First-principles data

β-Si3N4(10-10) surface terminated with 4.5 NH2 and 4.5 NH per nm², band of the bend of NH bonded to two Si (mixed with the antisymmetric Si-N stretch of NH bonded to two Si; 6 modes per cell), 1.3 nm² cell by DFT-PBEsol (remark: such values missed their lab check in r2SCAN+rVV10) -> harmonic wavenumber (intensity-weighted mean) 1135 cm-1
otherwise H-covered Si(001)-2×1, band of the antisymmetric deformation of CH3 bonded to Ge (2 modes per cell) at the reacting site after the step SiH3CH3(g) → SiH3* + CH3* (at the two atoms of one dimer (bare Ge and bare Ge)), 2.4 nm² cell by rev-vdW-DF2 (remark: the product may have lower forms) -> harmonic wavenumber (intensity-weighted mean) 1401 cm-1
GaAs(100)-(2×2), ending in As dimers with one H each, band of the bend of AsH bonded to As and two Ga (the lower in wavenumber of 2 such; 4 modes per cell), 1.3 nm² cell by rev-vdW-DF2 -> harmonic wavenumber (intensity-weighted mean) 518 cm-1
bare molybdenum (110) substrate, band of the in-plane vibration of H bonded to three Mo (mixed with the up-and-down vibration of H bonded to three Mo; 2 modes per cell) at the reacting site after the step EtSH → SEt* + H* (EtSH dissociates at a bond to H), 1.1 nm² cell by DFT-PBEsol (remark: such values missed their lab check in r2SCAN+rVV10; the product may have lower forms) -> harmonic wavenumber (intensity-weighted mean) 771 cm-1
m-hafnium oxide, S_O-H_i pair, charge -1, at a 3-fold site of O, C1 symmetry, local vibrational mode: the highest of 3 by PBEsol at r²SCAN's lattice -> harmonic wavenumber 1580 cm-1
AlN(10-10) with 1 ML NH2 atop surface Al and 1 ML H atop surface N (one per site), band of the skeletal bend at N bonded to two C and Hf (mixed with the rock of CH3 bonded to C; antisymmetric Hf-N stretch of N bonded to two C and Hf; one mode per cell) at the reacting site after the step N-H* + Hf(NEtMe)4 → N-Hf(NEtMe)3* + HNEtMe, 0.9 nm² cell by r²SCAN+rVV10 (remark: noisy force constants; the product may have lower forms) -> harmonic wavenumber 554 cm-1, harmonic wavenumber with D in place of H 470 cm-1
(101) surface of α-cristobalite SiO2 with 4.9 Q³ silanols/nm², band of the O-H stretch of OH bonded to Si (one mode per cell) at the reacting site after the step O-H* + SiH3(NiPr2) → O-SiH3* + HNiPr2, 1.6 nm² cell by rev-vdW-DF2 (remark: such values missed their lab check in r2SCAN+rVV10; the product may have lower forms) -> harmonic wavenumber 3676 cm-1
gaseous ReBr2⁻, quintet, anion of: rhenium dibromide by ωB97X-D3(BJ) -> harmonic wavenumber (mode 1 of 4 in ascending order) 60 cm-1, harmonic wavenumber (mode 2 of 4 in ascending order) 61 cm-1, harmonic wavenumber (mode 3 of 4 in ascending order) 209 cm-1, harmonic wavenumber (mode 4 of 4 in ascending order) 250 cm-1
monoclinic zirconia, C_i, charge +4, C1 symmetry, local vibrational mode: the 4th highest of 4 by DFT-r2SCAN (remark: its lab check passed, but had no case like this; the structure may be metastable in r2SCAN; may lie within the host's longitudinal optical band) -> harmonic wavenumber 847 cm-1, harmonic wavenumber (¹³C in place of ¹²C at the defect's C) 825 cm-1
amorphous Si2N2O with 1.7 NH2, 3.4 OH and 3.4 NH per nm², band of the bend of NH bonded to two Si (mixed with the antisymmetric Si-N stretch of NH bonded to two Si; 4 modes per cell), 1.2 nm² cell by rev-vdW-DF2 (remark: such values missed their lab check in r2SCAN+rVV10; one small patch, and a learned potential made the glass) -> harmonic wavenumber (intensity-weighted mean) 1127 cm-1
Si0.5Ge0.5(100)-(2×1), with one H on each dimer atom, band of the Si-H stretch of SiH bonded to three Ge (mixed with the Si-H stretch of SiH bonded to two Ge and Si; one mode per cell) at the reacting site before the step Si-H* + Hf(NMe2)4 → Si-Hf(NMe2)3* + HNMe2, 1.2 nm² cell by DFT-PBEsol (remark: one random arrangement of the alloy) -> harmonic wavenumber 2094 cm-1
diamond-cubic germanium, F_i-H_i pair, at the measured lattice, charge 0, C3v symmetry, local vibrational mode: the highest of 3, mainly a stretch of Ge-H by RPBE (remark: the structure may be metastable in r2SCAN; rough, as the stretch pulls hard on its neighbours) -> harmonic wavenumber (64-site cell, one k-point) 2027 cm-1
gaseous SiCl3⁺, singlet, cation of: silicon trichloride by ωB97X-D3(BJ) -> harmonic wavenumber (mode 1 of 6 in ascending order) 187 cm-1, harmonic wavenumber (mode 2 of 6 in ascending order) 187 cm-1, harmonic wavenumber (mode 3 of 6 in ascending order) 248 cm-1, harmonic wavenumber (mode 4 of 6 in ascending order) 477 cm-1, harmonic wavenumber (mode 5 of 6 in ascending order) 774 cm-1, harmonic wavenumber (mode 6 of 6 in ascending order) 774 cm-1
4H-silicon carbide, O_C-O_C pair, 4H polytype, charge 0, C1 symmetry, local vibrational mode: the highest of 2, mainly a stretch of Si-O by RPBE at r²SCAN's lattice (remark: may lie within the host's longitudinal optical band) -> harmonic wavenumber 979 cm-1
bare cobalt (0001) substrate, band of the twist of CH2 bonded to C and S (mixed with the rock of CH3 bonded to C; the higher in wavenumber of 2 such; one mode per cell) at the reacting site after the step EtSH → SEt* + H* (EtSH dissociates at a bond to H), 0.8 nm² cell by r²SCAN+rVV10 (remark: such values missed their lab check in r2SCAN+rVV10; the product may have lower forms) -> harmonic wavenumber 1247 cm-1, harmonic wavenumber with D in place of H 973 cm-1
zinc-blende AlAs (space group F-43m), O on As's site next to interstitial H, charge 0, Cs symmetry, local vibrational mode: the 8th highest of 10 found about its light atoms, in a phonon gap by DFT-r2SCAN (remark: its lab check passed, but had no case like this; further local modes may be missing) -> harmonic wavenumber 250 cm-1, harmonic wavenumber (¹⁸O in place of ¹⁶O at the defect's O) 248 cm-1